Calculated properties

With HSE06 hybrid DFT, we obtain for an O vacancy in beta-gallia (at the O site with 3 Ga neighbors (average distance 1.87 Å), spin moment 1 μB in the +1 charge state and 0 μB in the 0 charge state, with the +1 charge state in a metastable structure) (remark: one charge is never the lowest (negative U); the host also self-traps holes; such barriers missed their lab check, and real ones can be far lower) a classical thermal barrier for hole capture from the 1D configuration-coordinate model, starting charge state 0 of 0.16 eV and an E_b (Marcus), hole capture, q = 0 of 0.09 eV. With r2SCAN meta-GGA, we obtain for an In atom (with a share of the trapped electrons; neighbours O at 2.11, 2.11, 2.13 and 2.28 Å; nearest metal In at 3.11 Å; 2.1 Å from the defect) at an O vacancy (charge 0; the missing O was bonded to 2 In, 1 Ga and 1 Zn; nearest metals In at 1.9 Å, Zn at 2.0 Å, Ga at 2.0 Å, In at 2.1 Å and Zn at 3.3 Å) in amorphous InGaZnO4 (remark: such values missed their lab check, which had only other elements; a learned potential made the glass) a QCC C_Q for In-115 of -213 MHz and a quadrupole asymmetry parameter η of 0.06. Calculations on one Pt adatom on unsupported graphene with a four-atom hole (a C and its three first neighbours) whose 6 dangling bonds are each passivated by one H with RPBE on r2SCAN+rVV10 geometries (remark: the same calculation in r2SCAN+rVV10 missed its lab check; an electronic state is unsure) yield an E_TS − E_free atom for penetration through the sheet of -1.70 eV and an energy relative to an adatom on the pristine sheet at the transition state for passing through of -0.61 eV. Calculations on Ga(OAc)(g) + e⁻ → Ga(g) + OAc⁻(g) with PBE0-D3(BJ)//ωB97X-D3(BJ) (remark: not checked against measurements) yield a minimum energy thermochemically required for the reaction at 0 K of 1.50 eV. With PBEsol on HSE06 geometries, we obtain for a Co substitutional in silicon-I (charge 0, spin 1/2, about C3v symmetry, nucleus: Si with 4 Si at 2.35 to 2.36 Å, 5.91 Å from the atom with the most spin, mean of 3 alike) (remark: not fully relaxed; another electronic state than HSE06's; may be spin-contaminated) a net spin within the atom's Voronoi cell of 0.021 electrons. With transition-state theory on optB88-vdW//r2SCAN+rVV10, we obtain for the reaction Mo(NtBu)2(NMe2)2 → Mo(NtBu)(NMe2)2* + NtBu* (Mo(NtBu)2(NMe2)2 = bis(tert-butylimido)bis(dimethylamido)molybdenum) at a full inhibitor layer of acetylacetone (enol) (bound by Hacac → C5H7O2* + ½ H2; 2.7 per nm²) on W(110) (clean surface) (surface cell area 1.48 nm², p = 10 Pa) (remark: not checked against measurements; from a constrained structure, not a true saddle; the final products' energy is unknown; with estimated vibrations) a log₁₀ of the net reaction rate per surface site (s⁻¹) at 150 °C, side reactions ignored of -95.7, a log₁₀ of the net reaction rate per surface site (s⁻¹) at 250 °C, side reactions ignored of -78.7 and a log₁₀ of the net reaction rate per surface site (s⁻¹) at 350 °C, side reactions ignored of -67.1. Calculations on W on Ta's site in amorphous Ta2N (mean over sites) with RPBE on r2SCAN geometries (remark: not checked against measurements; a learned potential made the glass; sites were chosen for an easy hop of the host's atom) yield a solute–vacancy binding energy for an adjacent Ta vacancy (positive = attraction) of -0.16 eV, an energy barrier for hopping into an adjacent Ta vacancy of 0.56 eV and a ΔE_a vs Ta self-diffusion, vacancy hop (barrier difference − binding) of 0.05 eV. Calculations on a Zn atom occupying a Si lattice site in 4H-silicon carbide (P6_3mc) (4H polytype, charge +1, spin 3/2, on the hexagonal site of Si, about C3v symmetry, nucleus: Zn with 4 C at 2.06 to 2.08 Å, part of the defect, 2.06 Å from the atom with the most spin) with r2SCAN on HSE06 geometries yield a ⁶⁷Zn electric quadrupole coupling e²qQ/h of 0.55 MHz and a net spin within the atom's Voronoi cell of 0.211 electrons.